Relaxed structures from a DFT study of interstitial Ga near the interface of amorphous Al2O3 on amorphous InGa3Zn2O8

They can include metastable forms and reference structures, such as a clean host or a free molecule. Learned potentials proposed many of the starting structures, and made any amorphous part.

A periodic cell (Al104Ga61In20O316Zn40, charge +1), relaxed in HSE06:
541
Lattice="11 11 0 -11 11 0 0 0 25.3497" pbc="T T T"
Ga -2.64 3.922 0.214
O -3.16 9.335 0.23
O 7.869 9.368 0.213
Ga -2.632 15.046 0.222
O 0.257 9.877 0.292
O 0.26 20.904 0.276
In 2.493 3.907 0.434
In 2.532 14.908 0.414
O -5.395 7.149 0.719
O 5.594 7.201 0.702
Zn 7.534 11.317 0.703
Zn -7.468 11.692 0.703
Zn 3.544 11.679 0.651
Zn -3.495 11.274 0.76
Ga -1.442 9.064 0.93
Ga -1.426 20.098 0.948
Ga 3.419 7.343 0.985
Ga -5.49 16.241 0.965
Ga 5.531 16.22 0.964
Ga 3.416 18.324 0.995
O -2.074 5.482 1.134
O 3.661 5.477 1.13
O 3.67 16.46 1.149
In -0.045 6.182 1.236
O 1.491 7.703 1.176
O -5.239 14.172 1.203
O 5.739 14.188 1.198
O -2.064 16.567 1.162
O 1.493 18.718 1.181
In -0.024 17.194 1.252
O -2.033 2.851 1.597
O -2.049 13.923 1.559
Zn -0.097 13.87 1.633
O 0.321 0.991 1.738
Zn -0.086 2.879 1.667
O 3.254 10.126 1.739
O 0.291 11.984 1.724
O -8.06 13.311 1.696
O 2.912 13.297 1.662
O -7.745 10.112 1.751
Zn -9.589 9.7 1.895
Zn 1.418 9.673 1.896
O -2.052 10.524 2.15
O 8.958 10.554 2.144
O -4.753 11.342 2.237
O 6.264 11.356 2.184
O 0.736 4.481 2.343
O -1.146 7.784 2.329
O 0.711 15.472 2.341
O -1.129 18.823 2.342
Ga -4.972 13.098 2.628
Ga 6.02 13.098 2.61
O -5.021 5.503 2.799
Zn -2.72 6.4 2.766
O -7.081 7.815 2.752
O 3.911 7.829 2.752
O -5.034 16.524 2.789
Zn -2.697 17.456 2.8
O -3.772 7.993 3.109
O 7.221 8.025 3.096
Ga -0.738 11.375 3.136
Ga 10.267 11.393 3.142
Zn -2.329 3.661 3.281
Ga -5.405 7.28 3.327
Ga 5.593 7.302 3.319
Zn -2.338 14.7 3.263
Ga -7.167 9.877 3.46
Ga 3.826 9.887 3.451
In -3.735 9.994 3.507
In 7.262 10.027 3.481
Ga -8.185 13.028 3.48
Ga 2.796 13.023 3.453
O 0.349 9.834 3.592
O 0.36 20.857 3.601
O 0.93 6.734 3.897
O 7.257 13.442 3.933
O -3.719 13.462 3.924
O 4.626 13.54 3.852
O -6.359 13.555 3.87
Zn -6.239 15.589 3.92
Zn 4.753 15.576 3.913
O 0.933 17.731 3.879
Ga -0.314 8.077 3.966
Ga -0.29 19.096 3.975
Ga 1.246 4.827 4.084
O -8.134 11.363 4.148
O 2.837 11.361 4.13
Ga 1.238 15.819 4.076
O -1.015 1.853 4.28
O -2.317 5.233 4.302
Zn 2.785 7.143 4.297
O -1.011 12.839 4.27
O -2.321 16.256 4.309
Zn 2.79 18.132 4.297
O -5.605 9.738 4.404
O 5.393 9.767 4.387
O 1.743 2.963 4.592
O 1.734 13.956 4.577
O 3.085 5.219 4.669
O 3.078 16.205 4.66
O 8.616 10.682 4.947
O -8.072 8.915 5.014
O 2.934 8.924 5.015
O -2.385 10.681 4.954
O -5.9 7.206 5.149
O 5.118 7.225 5.145
Zn 1.574 10.339 5.117
Zn -9.411 10.352 5.124
Ga -2.709 12.53 5.199
Ga 8.287 12.524 5.211
O -0.987 8.031 5.642
Ga -5.542 13.465 5.575
Ga 5.458 13.451 5.557
O -5.105 15.266 5.627
O 5.891 15.255 5.622
O -0.969 19.034 5.647
O 0.509 4.708 5.827
O 0.506 15.703 5.821
Zn -0.31 2.915 5.873
Zn -0.306 13.904 5.859
Ga -6.423 8.839 5.971
Ga 4.588 8.855 5.962
O -4.377 12.158 6.094
O 6.624 12.154 6.106
In -3.204 4.976 6.203
In -3.2 15.981 6.211
Zn 4.798 5.873 6.421
Zn 4.797 16.85 6.422
O -2.264 2.86 6.496
In 2.423 3.875 6.531
O -2.26 13.86 6.491
In 2.422 14.868 6.519
Zn -0.265 6.347 6.592
Zn -0.259 17.342 6.595
In -1.886 9.591 6.713
In 9.111 9.588 6.706
O 0.572 10.306 6.711
O 4.029 13.445 6.736
O -6.97 13.451 6.75
O 0.579 21.311 6.712
O -6.481 10.436 6.988
O 4.525 10.442 6.988
O -3.906 9.188 7.236
O 7.093 9.184 7.234
Ga -4.712 10.821 7.359
Ga 6.295 10.82 7.375
O 0.951 2.481 7.455
O -1.828 5.729 7.464
O 1.305 7.079 7.496
O 0.949 13.478 7.452
O -1.824 16.732 7.47
O 1.307 18.078 7.498
O 3.615 5.101 7.736
O -4.697 6.01 7.655
O 3.605 16.092 7.733
O -4.694 17.016 7.655
O -6.786 8.046 7.78
O 4.216 8.049 7.776
Ga 0.848 8.771 7.802
Zn -9.497 11.613 7.781
Zn 1.502 11.61 7.776
Ga 0.85 19.772 7.797
O -2.122 11.276 8.085
O 8.868 11.274 8.08
Ga 4.44 12.929 8.445
O -0.894 8.885 8.503
Ga -6.558 12.926 8.455
In -2.956 13.216 8.478
In 8.04 13.218 8.483
O -0.893 19.885 8.495
Zn 2.871 6.712 8.693
Ga -7.14 9.785 8.671
Ga 3.861 9.785 8.665
O -4.874 12.165 8.686
O 6.122 12.171 8.692
Zn 2.872 17.706 8.694
In -4.822 7.829 8.772
In 6.179 7.829 8.774
O -8.961 9.531 8.925
O 2.04 9.535 8.921
O -7.847 11.742 8.898
O 3.151 11.745 8.894
Ga -5.545 15.839 8.947
Ga 5.458 15.836 8.954
O -3.873 3.992 9.077
O -3.874 14.991 9.065
Ga 0.372 2.748 9.228
Zn -2.215 5.128 9.233
Ga 0.371 13.747 9.226
Zn -2.216 16.126 9.236
O -1.352 3.219 9.525
O -1.353 14.218 9.528
O -5.525 9.698 9.631
O 5.478 9.703 9.623
O 4.492 14.307 9.65
O 0.264 0.882 9.711
O 0.265 11.884 9.72
O -6.504 14.308 9.652
O 1.617 3.966 9.835
Ga -1.389 10.934 9.784
Ga 9.609 10.934 9.779
O 1.615 14.963 9.839
Ga -1.509 7.926 9.941
Ga -1.506 18.922 9.93
O -6.134 6.303 9.962
O 4.873 6.304 9.965
O -3.225 7.329 9.98
O -3.221 18.324 9.979
O -0.942 6.246 10.367
Zn -9.066 11.061 10.38
Zn 1.938 11.062 10.377
O -0.936 17.246 10.365
O 2.111 6.933 10.627
Zn -4.696 11.237 10.557
Zn 6.303 11.241 10.558
O -2.772 12 10.568
O 8.227 12.001 10.562
O 2.122 17.928 10.638
Ga 3.089 3.363 10.827
Ga 3.088 14.359 10.828
O -1.197 9.485 11.012
O -1.199 20.482 11.002
In 0.743 5.426 11.159
In 0.746 16.426 11.163
O -8.01 9.813 11.353
O 2.99 9.81 11.352
O -8.542 12.775 11.536
O 2.46 12.771 11.543
In -1.851 2.581 11.663
Zn -3.143 6.303 11.741
In -1.853 13.582 11.665
Zn -3.136 17.311 11.746
Ga 4.466 6.364 11.765
Ga 4.452 17.368 11.761
Ga 2.217 8.285 11.905
Ga 2.218 19.289 11.911
O -0.015 3.545 11.981
O 3.576 4.674 12.041
O -0.012 14.538 11.983
O 3.57 15.672 12.044
O -5.656 12.033 12.058
O 5.346 12.022 12.066
O -2.772 4.447 12.153
O -2.759 15.456 12.16
O -4.905 6.889 12.418
O 6.102 6.899 12.423
Zn -7.292 11.16 12.534
Zn 3.709 11.152 12.537
O -0.672 1.104 12.841
Ga 1.109 1.563 12.832
Ga 1.111 12.555 12.837
Ga -1.124 20.098 12.85
Ga -1.123 9.094 12.863
O -0.675 12.111 12.869
O 3.519 7.462 12.975
O -2.478 7.837 12.968
O 0.655 8.323 13.005
O 3.521 18.469 12.982
O -2.474 18.835 12.973
O 0.652 19.323 13.004
O 0.643 5.644 13.275
O 0.631 16.645 13.283
Ga -4.793 12.874 13.402
Ga 6.217 12.855 13.411
Ga -4.239 8.23 13.533
Ga 6.769 8.239 13.542
O -8.992 11.09 13.528
O 2.007 11.081 13.533
O -2.951 13.118 13.615
O 8.058 13.107 13.619
Al 0.081 4.055 13.694
O -4.983 14.679 13.685
O 6.022 14.662 13.689
Al 0.081 15.051 13.692
Al -3.149 4.082 13.838
Zn 4.138 4.147 13.773
O -4.426 10.022 13.762
O 6.597 10.031 13.781
Al -3.15 15.079 13.839
Zn 4.158 15.152 13.769
O 1.322 2.87 14.073
O 1.317 13.863 14.08
Al 0.738 7.047 14.276
Al 0.731 18.053 14.28
O 9.742 10.026 14.431
O -1.243 10.02 14.453
O -1.426 4.028 14.601
Ga -1.519 11.938 14.6
Ga 9.48 11.949 14.586
O -1.418 15.005 14.613
O -3.463 5.601 14.794
Al -7.22 7.502 14.821
Al 3.778 7.489 14.813
O -3.451 16.59 14.813
O 4.251 5.706 15.026
O 4.25 16.71 15.026
O -5.185 7.615 15.094
O 5.821 7.607 15.095
O -7.582 9.306 15.086
O 3.423 9.29 15.084
O -5.469 12.358 15.101
O 5.558 12.354 15.117
Al -8.94 10.487 15.154
Al 2.068 10.472 15.157
O 2.132 6.781 15.261
O -0.624 7.273 15.333
Al -4.507 10.838 15.286
Al 6.526 10.84 15.313
O 2.131 17.788 15.259
O -0.629 18.283 15.343
O 3.339 3.436 15.502
O 3.348 14.432 15.505
Al -5.076 5.793 15.627
Al -5.077 16.787 15.626
Al -2.19 6.493 15.738
Al -2.192 17.504 15.749
Al 1.496 2.524 15.846
Al 1.557 13.536 15.838
O -0.41 1.909 15.89
Al 2.598 5.128 15.892
Al -0.98 8.98 15.95
O -2.925 11.397 15.871
O 8.114 11.373 15.909
Al 2.612 16.14 15.886
Al -0.999 20.006 15.934
O 0.747 9.647 16.045
O -8.655 11.975 16.044
O 2.366 11.963 16.039
O -0.387 12.894 15.957
O 0.726 20.671 16.03
O 0.906 4.288 16.117
O -2.671 8.221 16.09
O 0.922 15.291 16.119
O -2.679 19.224 16.1
Al -6.161 13.698 16.157
Al 4.862 13.699 16.161
Al -1.097 3.574 16.394
Al -1.088 14.575 16.39
O -5.199 9.811 16.516
O 5.803 9.803 16.512
O -5.115 15.118 16.48
O 5.885 15.13 16.48
Al -4.344 8.217 16.728
Al 6.646 8.214 16.736
Al 4.143 9.349 16.718
Al -6.868 9.366 16.724
O -2.815 2.87 16.942
O -1.929 5.182 16.93
O -1.925 16.186 16.949
O 4.145 7.644 17.013
O -6.869 7.657 17
O -2.799 13.873 16.968
O -4.224 6.379 17.166
O -4.225 17.37 17.176
Al -3.59 4.415 17.354
Al -2.937 12.198 17.448
Al -3.601 15.418 17.36
Al 8.075 12.214 17.474
O 2.738 5.312 17.632
O -8.024 10.211 17.624
O 2.994 10.195 17.623
O 2.731 16.323 17.629
O -6.58 12.949 17.656
O 4.436 12.944 17.655
O 1.653 2.54 17.805
Al 1.254 9.602 17.77
O 1.693 13.537 17.789
Al 1.226 20.64 17.757
Al -8.217 12.035 17.913
Al 2.825 12.02 17.904
O -0.689 9.064 18.088
Al 2.97 17.998 18.143
O -0.706 20.128 18.098
O -0.59 3.465 18.214
Al 1.281 4.348 18.235
Al 2.995 6.978 18.164
O 1.531 7.948 18.25
O -0.544 14.47 18.195
Al 1.269 15.359 18.209
O 1.508 18.973 18.198
O -4.349 11.626 18.349
O 6.65 11.616 18.329
O -1.481 11.685 18.335
Al 0.084 12.756 18.373
Al 0.036 1.812 18.547
O -4.041 8.537 18.456
O 6.929 8.536 18.465
O 9.475 11.822 18.478
O 0.223 5.733 18.572
O -9.999 11.209 18.589
O 1.031 11.195 18.574
O 0.216 16.761 18.565
Al -3.646 6.822 18.923
Al -1.434 16.124 18.907
Al -3.66 17.847 18.936
Al -0.133 18.472 18.921
Al -1.425 5.056 18.954
Al -0.131 7.42 18.95
O -3.382 4.774 19.074
O -1.902 6.863 19.092
O -3.399 15.791 19.087
O -1.907 17.897 19.081
Al -5.77 12.557 19.205
Al 5.256 12.553 19.208
Al -1.461 10.167 19.304
Al 9.569 10.262 19.338
Al -4.527 10.05 19.366
Al 6.476 10.066 19.381
O -6.174 9.347 19.641
O 4.817 9.361 19.648
O -7.493 11.94 19.658
O 3.512 11.939 19.656
O 3.583 6.81 19.798
O 3.549 17.825 19.778
O 1.974 4.265 20.042
O -4.964 6.415 20.044
O 1.911 15.29 20.039
O 6.068 6.45 20.11
O 6.071 13.902 20.129
O -2.953 10.076 20.228
O 8.068 10.089 20.21
O 0.489 12.912 20.203
Ga -2 13.422 20.214
O -4.976 13.909 20.186
O 0.576 1.897 20.258
Al 1.056 11.149 20.451
Al -9.906 11.157 20.474
Al 6.24 15.688 20.502
Al -6.006 7.813 20.616
Al 5.005 7.85 20.647
O -8.778 9.763 20.594
O 2.184 9.756 20.588
O -5.229 11.437 20.629
O 5.817 11.459 20.62
Al -4.786 15.714 20.554
O 0.348 18.522 20.627
O -1.115 4.704 20.679
O 0.284 7.494 20.675
O -0.488 10.32 20.736
Al -7.1 10.481 20.675
Al 3.868 10.475 20.671
O -1.155 15.761 20.678
Al 3.027 5.496 20.808
Al 3.032 16.491 20.78
O -0.451 21.325 20.767
Al 1.405 3.057 21.219
Al 1.362 14.062 21.2
O 4.44 15.577 21.346
O 4.457 4.614 21.418
Al 0.145 5.82 21.536
Al 1.821 8.152 21.527
Al -4.477 12.77 21.544
Al 6.662 12.811 21.492
Al 0.23 16.89 21.472
Al 1.852 19.187 21.526
O -4.656 8.498 21.591
O 6.35 8.613 21.604
O 1.902 6.262 21.924
O -7.304 8.212 21.886
O 3.68 8.243 21.883
Al -3.33 9.499 21.88
Al 7.684 9.631 21.878
O 1.937 17.27 21.926
O -3.735 4.881 22.017
O -2.768 13.07 22.047
O 8.334 13.364 21.966
Al -2.048 4.222 22.133
O -3.73 15.94 22.068
O 1.05 11.421 22.24
O -8.23 13.457 22.249
O 2.721 13.466 22.227
O -9.899 11.409 22.27
Al -1.978 15.731 22.269
O 0.528 3.998 22.392
O 0.474 15.038 22.366
O -7.005 10.931 22.496
O 3.98 10.964 22.473
Al -0.303 10.143 22.561
Al 4.191 14.387 22.636
Al -0.279 21.215 22.585
O -1.821 9.009 22.675
Al -6.816 14.416 22.7
O -1.097 17.247 22.655
O -1.831 20.144 22.727
O -1.129 6.008 22.775
O 7.175 11.15 22.835
O 5.684 13.459 22.835
O -3.902 10.925 22.931
O -5.335 13.466 22.898
O 0.899 8.83 23.029
Al -8.437 11.835 23.044
Al 2.524 11.833 23.018
O 0.892 19.838 23.028
Al -4.368 5.744 23.433
O -5.954 6.326 23.424
O 5.036 6.429 23.434
Al -1.689 7.447 23.542
Al -6.739 7.843 23.483
Al 4.269 7.961 23.489
Al 5.444 10.847 23.512
Al -2.593 12.113 23.524
Al 8.537 12.418 23.472
Al -4.406 16.807 23.485
Al -5.607 10.72 23.592
Al -1.692 18.596 23.565
O -1.681 3.735 23.928
O -1.015 11.37 23.867
O 10.03 11.516 23.874
O -1.698 15.017 23.922
O -3.364 7.089 24.025
O -3.35 18.135 24.022
Al 0.085 3.974 24.057
O 5.455 9.181 24.136
Al 0.081 14.937 24.053
O -5.595 9.066 24.174
O 4.073 14.48 24.398
O -6.921 14.485 24.455
O 2.945 8.058 24.644
O 2.93 18.978 24.631
O -8.868 11.559 24.692
O 2.106 11.555 24.67
O -4.319 4.562 24.822
Al 1.107 8.39 24.779
Al -5.268 13.543 24.802
Al 5.742 13.606 24.759
Al 1.114 19.401 24.777
O -5.878 11.825 24.932
O 5.141 11.882 24.901
O -3.45 12.833 24.879
O 7.561 12.918 24.87
O -4.323 15.626 24.858
O 0.949 5.163 25.009
O -0.679 7.701 24.979
O 0.437 13.538 25.02
O 0.955 16.108 25.018
O -0.664 18.716 24.991
O 0.561 2.612 25.078
Al -4.361 8.154 25.069
Al 6.636 8.219 25.062
Al 0.425 0.767 25.222
Al 0.394 11.715 25.213
